DFT results

According to HSE06+D3(BJ), Au4H4SeS3 (Cm) has a volume per atom of 18.0 Å³/atom.

At the r2SCAN level, Ta2Ga (P63/mmc) shows a volume per atom of 16.8 Å³/atom.